Simulation summary

compound & symmetry & system & theory & remark & result \\
\hline
SnPbSi2Ge4 & I-4 & - & DFT (PBEsol) & - & atomic volume 25.1 Å3/atom \\
K2PtH4 & No. 139 & (100)-oriented surface, 5.7 Å thick layer & DFT (PBEsol) & - & electron affinity χ 1.80 eV \\
Pt2B & No. 194 & - & MACE-MPA-0 (machine-learned potential) & - & ΔE_f -0.20 eV atom⁻¹ \\
ZrSn3Se8 & No. 164 & point defect I_Se (next to 3 Sn), x_I = 6.25% & PBE+D3(BJ) & - & calculated energy gap between occupied and unoccupied states 0.000 eV \\
BaCu2As2 & No. 139 & - & DFT (PBEsol) & - & atomic volume 19.8 Å3/atom \\
HfZrVSe6 & No. 156 & freestanding sheet, 1-layer slab & PBE+D3(BJ) & - & electronic density of states near the Fermi level (within about 0.2 eV) 0.648 states/eV per atom; spin polarization ratio near the Fermi energy 34.61 %; maximum atom-resolved spin moment 1.689 μ_B \\
Ga2TeSe & No. 164 & freestanding sheet, 1-layer slab & PBE+D3(BJ) & - & energy of cleavage 0.31 J/m2 \\
CdI2-type MgI2 & - & - & vdW-DF-cx & - & C44 7.63 GPa; Hill-averaged Poisson ratio 0.241 \\
CaFCl & - & sheet & DFT (PBE) & - & cell parameter a 3.957 Å; thickness between the outermost atoms 11.18 Å \\
CsLiAu2S2 & No. 12 & - & PET-OMat-S (machine-learned potential) & - & Θ_D (elastic) 101.0 K \\
SrCoO2 & No. 152 & - & rigid-ion Morse (force field) & - & atomic volume 15.6 Å3/atom \\
HfZrTi4N6 & No. 2 & neutral point defect V_N (next to 6 Ti), 24-atom simulation cell, with respect to the elemental phases & r2SCAN+D3(BJ)-ATM & doubtful: it includes the strain energy of another functional's geometry & formation energy E_f 3.22 eV \\
Ta2Te3S & No. 156 & - & rev-vdW-DF2 & - & electronic density of states near the Fermi level (within about 0.4 eV) 0.602 states/eV per atom \\
SnGe3Si8 & No. 156 & neutral point defect V_Ge (site 2 of 3), 36-atom simulation cell & PW91 & doubtful & net magnetic moment of the simulation cell (spin only) 0.249 μ_B; maximum atom-resolved spin moment 0.020 μ_B \\
InGaAl2Sb4 & Pmm2 & neutral H interstitial, 32-atom cell, from the pure elements & PBE+D3 & - & formation energy E_f 1.38 eV \\
Ga2AsSb & No. 156 & neutral point defect Sb_Ga (next to 1 As and 3 Sb), 36-atom simulation cell & mBJ & doubtful: the moment doesn't fit the electron count, so bands are partly filled on this k-mesh & net magnetic moment of the simulation cell (spin only) 0.500 μ_B; maximum atom-resolved spin moment 0.060 μ_B \\